According to r2SCAN on HSE06 geometries, Ca on Zr's site next to N on O's site in monoclinic ZrO2 (P21/c) (charge +2, spin 1/2, on the O site with 3 Zr at a mean 2.09 Å, about C1 symmetry, nucleus: Zr with 7 O at 2.03 to 2.27 Å and 1 N at 2.58 Å, 2.58 Å from the atom with the most spin) has a quadrupole coupling eQVzz/h of ⁹¹Zr of 36.2 MHz and a net spin on the atom (in its Voronoi cell) of 0.003 electrons.

At the r2SCAN on HSE06 geometries level, hafnium-site strontium next to hafnium-site tantalum (SrHf–TaHf) in ordered Hf$_{0.5}$Zr$_{0.5}$O$_{2}$ (Pc) (polar orthorhombic phase, Hf and Zr in alternate (001) planes, charge -2, spin 1/2, about C1 symmetry, nucleus: Zr with 7 O at 2.07 to 2.23 Å, 3.44 Å from the atom with the most spin) (remark: not checked against measurements) shows a quadrupole coupling eQVzz/h of ⁹¹Zr of -24.2 MHz.